First-principles data

According to optB88-vdW//rev-vdW-DF2, AlH(CH3)2I(ads) → AlH(CH3)I(ads) + CH3(ads) on Al3Ta(110) with Al termination (remark: the same calculation in rev-vdW-DF2 missed its lab check) has an activation energy from the adsorbed reactant of 0.84 eV.

At the rev-vdW-DF2 level, the reaction Al(Me-amd)(CH3)2* → Al(CH3)2* + Me-amd* on Al-terminated RuAl(100) (Me-amd: N,N'-dimethylacetamidinate) (remark: this method missed its lab check) shows an activation energy from the adsorbed reactant of 0.80 eV and a transition-state energy relative to the gas-phase reactant of -1.08 eV.

According to rev-vdW-DF2, the reaction Rh(CH2CHCH2)2(CH2CHCH)* → Rh(CH2CHCH2)2* + CH2CHCH* on Si-terminated MnP-type RhSi(011) (axes b < a < c) (remark: this method missed its lab check; the saddle has no imaginary mode on a rigid slab; the barrier may be too low, as DFT didn't follow the whole path) has an activation energy from the adsorbed reactant of 0.73 eV.

According to RPBE//rev-vdW-DF2, *CH3CH2OH → *CH2CH2OH + *H on Ir(111) predosed with fluorine to 11.6 atoms nm⁻² (surface cell area 1.03 nm²) has an activation energy from the adsorbed reactant of 0.75 eV, a reverse activation energy relative to the separately adsorbed products of 0.55 eV and a transition-state energy relative to that on the clean surface, both referenced to the gas phase of -1.01 eV.

At the rev-vdW-DF2 level, the reaction Al(CH3)2* → Al(CH3)* + CH3* on Mo(321) (remark: this method missed its lab check) shows an activation energy from the adsorbed reactant of 0.05 eV.

According to optB88-vdW//rev-vdW-DF2, loss of one I atom from adsorbed Al(C2H5)3I to the surface, forming Al(C2H5)3* and I*, on Al-terminated Al3Ti(110) (remark: the same calculation in rev-vdW-DF2 missed its lab check; only an estimate, as no saddle converged; a reactant or product has no intact minimum) has an activation energy from the adsorbed reactant of 0.30 eV.

At the RPBE//rev-vdW-DF2 level, the reaction SiF3I* → SiF2I* + F* on Ru/Si-terminated CsCl-type RuSi(110) (remark: only an estimate, as no saddle converged; the reactant is unbound in this method, so this means little) shows an activation energy from the adsorbed reactant of 1.52 eV.

According to rev-vdW-DF2, the reaction CHCCC* → CHC* + C2* on Ru(0001) (remark: this method missed its lab check) has an activation energy from the adsorbed reactant of 1.25 eV.

According to r2SCAN+rVV10//rev-vdW-DF2, Ta(HBr)(NH2)Br4(ads) → Ta(NH2)Br4(ads) + HBr(ads) on ε-TaN(10-11) (N termination) (remark: the same calculation in rev-vdW-DF2 missed its lab check; only an estimate, as no saddle converged; a reactant or product has no intact minimum; further bonds break past the saddle) has an activation energy from the adsorbed reactant of 0.00 eV.

According to RPBE//rev-vdW-DF2, SiHBr* dissociation to SiBr* + H* over the hexagonal MoSi2(10-11) surface with Si termination has an activation energy from the adsorbed reactant of 0.03 eV.

At the optB88-vdW//rev-vdW-DF2 level, loss of one N atom from adsorbed HCN to the surface, forming CH* and N*, on Si-terminated Mo3Si(110) (remark: the same calculation in rev-vdW-DF2 missed its lab check) shows an activation energy from the adsorbed reactant of 0.86 eV and a transition-state energy relative to the gas-phase reactant of -0.58 eV.

At the r2SCAN+rVV10//rev-vdW-DF2 level, *Al(N(CH3)2)(acac) → *Al(acac) + *N(CH3)2 over Al3Sc(111) (Al/Sc termination, acac = acetylacetonate) (acac: acetylacetonate) (remark: the same calculation in rev-vdW-DF2 missed its lab check) shows an activation energy from the adsorbed reactant of 1.08 eV.

According to r2SCAN+rVV10//rev-vdW-DF2, SiClN(C(CH3)(NCH(CH3)2))(CH(CH3)2)* → SiN(C(CH3)(NCH(CH3)2))(CH(CH3)2)* + Cl* on the Ni/Si-terminated NiSi(111) surface (remark: the same calculation in rev-vdW-DF2 missed its lab check; the surface itself rearranges) has an activation energy from the adsorbed reactant of 0.31 eV.

According to r2SCAN+rVV10//rev-vdW-DF2, splitting of CHCHCCHC* into co-products CHCCHC* and CH* on the (0001) face of cobalt (remark: the same calculation in rev-vdW-DF2 missed its lab check; its magnetic state may differ from rev-vdW-DF2's) has an activation energy from the adsorbed reactant of 1.35 eV.

According to RPBE//rev-vdW-DF2, CH2CHCH2* ⟶ CH2CHCH* + H* at the Ni-terminated (100) facet of δ-phase Ni2Si (lattice constants b < a < c) has an activation energy from the adsorbed reactant of 1.10 eV.

According to rev-vdW-DF2, the reaction Rh(CH2CHCHCH2)(Cp)* → Rh(cyclo[CCHCHCHCH])(CH2CHCHCH2)* + H* on Rh(111) (remark: this method missed its lab check) has an activation energy from the adsorbed reactant of 0.54 eV and a transition-state energy relative to the gas-phase reactant of -2.30 eV.

According to RPBE//rev-vdW-DF2, the reaction SiH2SiH2* → 2 SiH2* on Si-terminated C54-TiSi2(111) (remark: the saddle has no imaginary mode on a rigid slab) has an activation energy from the adsorbed reactant of 0.38 eV.

At the rev-vdW-DF2 level, the dissociation of adsorbed CH2CCCHCHCH into adsorbed CH2CCCHCHC and H on the Al/Ir-terminated IrAl(110) surface (remark: this method missed its lab check) shows an activation energy from the adsorbed reactant of 0.87 eV.

At the optB88-vdW//rev-vdW-DF2 level, loss of one H atom from adsorbed Ni(CH2CHCH2)2 to the surface, forming Ni(CH2CHCH2)(CH2CCH2)* and H*, on Si-terminated NiSi2(111) (remark: the same calculation in rev-vdW-DF2 missed its lab check; the barrier may be too low, as DFT didn't follow the whole path) shows an activation energy from the adsorbed reactant of 1.45 eV and a transition-state energy relative to the gas-phase reactant of -1.53 eV.

According to optB88-vdW//rev-vdW-DF2, the dissociation of adsorbed CH3C(CH2)O into adsorbed CH3C(CH)O and H on the N/Ti-terminated TiN(100) surface (remark: the same calculation in rev-vdW-DF2 missed its lab check) has an activation energy from the adsorbed reactant of 1.40 eV.

At the rev-vdW-DF2 level, splitting of W(CH2)(CH3)* into co-products W(CH3)* and CH2* on the (110) face of tungsten (remark: this method missed its lab check) shows an activation energy from the adsorbed reactant of 0.59 eV.

According to RPBE//rev-vdW-DF2, the reaction Al(N(CH3)2)2F* → Al(N(CH3)2)2* + F* on Al-terminated γ-TiAl(110) has an activation energy from the adsorbed reactant of 0.59 eV and a transition-state energy relative to the gas-phase reactant of -0.98 eV.

According to r2SCAN+rVV10//rev-vdW-DF2, the reaction Ni(Cp)* → Ni* + (Cp)* on Al/Ni-terminated NiAl(110) precovered with 2.1 I per nm² (0.94 nm² cell) (remark: the same calculation in rev-vdW-DF2 missed its lab check on clean surfaces' barriers; only an estimate, as no saddle converged) has an activation energy from the adsorbed reactant of 1.87 eV, a reverse activation energy relative to the separately adsorbed products of 0.78 eV and a transition-state energy relative to that on the clean surface, both referenced to the gas phase of -0.17 eV.

According to RPBE//rev-vdW-DF2, the dissociation of MoO2(NH)Br* into MoO2Br* and NH* on Mo/N-terminated β-Mo2N(001) (remark: the program warned about an electronic state) has an activation energy from the adsorbed reactant of 1.06 eV.

At the rev-vdW-DF2 level, *N(CH3)2 → *CH3NCH2 + *H on t-WSi2(112) (tetragonal phase, Si-terminated) (remark: this method missed its lab check) shows an activation energy from the adsorbed reactant of 1.16 eV.

According to rev-vdW-DF2, the dissociation of adsorbed PF3 into adsorbed PF2 and F on the Co/Si-terminated CoSi(100) surface (remark: this method missed its lab check) has an activation energy from the adsorbed reactant of 0.80 eV and a transition-state energy relative to the gas-phase reactant of -1.05 eV.

According to RPBE//rev-vdW-DF2, SiHI* dissociation to SiH* + I* over Si-terminated TiSi(210) (lattice constants b < c < a) (remark: the saddle has no imaginary mode on a rigid slab) has an activation energy from the adsorbed reactant of 0.23 eV.

At the optB88-vdW//rev-vdW-DF2 level, the cyclo[CH(SiI3)CHCHCHCH](a) → Cp(a) + SiI3(a) step on a CoSi2(111) slab with Si termination (remark: the same calculation in rev-vdW-DF2 missed its lab check) shows an activation energy from the adsorbed reactant of 1.05 eV and a transition-state energy relative to the gas-phase reactant of -0.17 eV.

At the optB88-vdW//rev-vdW-DF2 level, the reaction Cu(cyclo[CH2CH2CHCHCH2CHCHCH])* → Cu* + cyclo[CH2CH2CHCHCH2CHCHCH]* on Cu(111) (remark: the same calculation in rev-vdW-DF2 missed its lab check; DFT didn't follow the whole path) shows an activation energy from the adsorbed reactant of 0.76 eV.